DFT results

With r2SCAN, we obtain for a Ga atom (with a share of the trapped electrons; neighbours O at 1.83, 1.83 and 1.96 Å; nearest metal In at 2.63 Å; 1.67 Å from the defect) at an O vacancy with one H 3.9 Å away (charge -1; as H on metal; the missing O was bonded to 1 In and 2 Ga; the metals nearest to the vacant site are In at 1.4 Å, Ga at 1.7 Å, Zn at 2.2 Å, Ga at 2.8 Å and Zn at 3.6 Å) in amorphous In-Ga-Zn oxide (In:Ga:Zn = 1:2:1) (remark: a learned potential made the glass; metals trap two of the electrons, and in HSE06 such forms are almost never as stable as charge +1) a n$_s$(defect) − n$_s$(no defect) within the same atom's sphere of 0.06. Calculations on a Ga atom (with a share of the trapped electrons; neighbours O at 1.90, 1.92 and 1.94 Å; nearest metal Zn at 2.35 Å; 1.39 Å from the defect) at an O vacancy with one H 4.1 Å away (charge -1; as H on metal; the missing O was bonded to 2 Ga and 1 Zn; the metals nearest to the vacant site are Zn at 1.3 Å, Ga at 1.4 Å, Ga at 2.5 Å, Ga at 3.3 Å and Ga at 3.7 Å) in amorphous Ga-Zn-O with Ga:Zn = 2:1 with r2SCAN (remark: a learned potential made the glass; metals trap two of the electrons; includes a lasting rearrangement of the glass) yield a n$_s$(defect) − n$_s$(no defect) within the same atom's sphere of 0.14. Calculations on an In atom (with a share of the trapped electrons; neighbours O at 2.17, 2.22, 2.24, 2.31 and 2.31 Å; nearest metal Ga at 2.66 Å; 3.66 Å from the defect) at interstitial H (charge -1; as a hydroxyl; nearest metals Ga at 2.4 Å, Ga at 2.6 Å, Ga at 2.7 Å, Ga at 2.7 Å and Ga at 2.8 Å) in amorphous In-Ga-O with In:Ga = 1:5 with r2SCAN (remark: a learned potential made the glass; metals trap two of the electrons, and in HSE06 such forms are almost never as stable as charge +1) yield a n$_s$(defect) − n$_s$(no defect) within the same atom's sphere of 0.07. With r2SCAN, we obtain for an In atom (with a share of the trapped electrons; neighbours O at 2.12, 2.22, 2.29 and 2.38 Å; nearest metal Zn at 2.84 Å; 1.95 Å from the defect) at an O vacancy with one H 3.6 Å away (charge -1; as H on metal; the missing O was bonded to 1 In and 3 Zn; the metals nearest to the vacant site are In at 2.0 Å, Zn at 2.1 Å, In at 2.4 Å, In at 2.6 Å and Zn at 3.1 Å) in amorphous In-Zn-O with In:Zn = 1:1 (remark: a learned potential made the glass; it may ionize in a larger cell; metals trap two of the electrons, and in HSE06 such forms are almost never as stable as charge +1) a n$_s$(defect) − n$_s$(no defect) within the same atom's sphere of 0.19. Calculations on an In atom (with a share of the trapped electrons; neighbours O at 2.17, 2.19, 2.25, 2.43 and 2.57 Å; nearest metal Zn at 2.69 Å; 1.89 Å from the defect) at an O vacancy (charge 0; the missing O was bonded to 2 In and 2 Zn; nearest metals Zn at 1.6 Å, In at 1.9 Å, In at 2.4 Å, Zn at 2.6 Å and Ga at 3.3 Å) in amorphous In-Ga-Zn oxide (In:Ga:Zn = 1:1:2) with r2SCAN (remark: a learned potential made the glass) yield a n$_s$(defect) − n$_s$(no defect) within the same atom's sphere of 0.11. With r2SCAN, we obtain for a Ga atom (with a share of the trapped electrons; neighbours O at 1.82, 1.86 and 1.91 Å; nearest metal In at 2.63 Å; 1.71 Å from the defect) at an O vacancy (charge 0; the missing O was bonded to 2 In and 1 Ga; nearest metals In at 1.5 Å, Ga at 1.7 Å, Zn at 2.5 Å, In at 2.7 Å and Ga at 3.0 Å) in reduced-density amorphous InGaZnO$_4$ (ρ = 4.75 g cm⁻³) (remark: a learned potential made the glass; includes a lasting rearrangement of the glass) a n$_s$(defect) − n$_s$(no defect) within the same atom's sphere of 0.07. With r2SCAN, we obtain for a Zn atom (with a share of the trapped electrons; neighbours O at 1.92 and 1.99 Å; nearest metal Zn at 2.43 Å; 4.69 Å from the defect) at interstitial H (charge -1; as a hydroxyl; nearest metals Zn at 2.5 Å, Zn at 2.5 Å, In at 2.7 Å, In at 2.9 Å and Zn at 3.0 Å) in amorphous In-Zn-O with In:Zn = 1:2 (remark: a learned potential made the glass; it may ionize in a larger cell; metals trap two of the electrons, and in HSE06 such forms are almost never as stable as charge +1; includes a lasting rearrangement of the glass) a n$_s$(defect) − n$_s$(no defect) within the same atom's sphere of 0.11. Calculations on an In atom (with a share of the trapped electrons; neighbours O at 2.08, 2.09, 2.13 and 2.33 Å; nearest metal In at 2.89 Å; 1.95 Å from the defect) at an O vacancy with one H 3.3 Å away (charge -1; as H on metal; the missing O was bonded to 3 In and 1 Zn; the metals nearest to the vacant site are In at 1.8 Å, In at 1.9 Å, In at 2.0 Å, In at 3.4 Å and In at 3.5 Å) in amorphous In-Zn-O with In:Zn = 2:1 with r2SCAN (remark: a learned potential made the glass; metals trap two of the electrons, and in HSE06 such forms are almost never as stable as charge +1) yield a n$_s$(defect) − n$_s$(no defect) within the same atom's sphere of 0.06.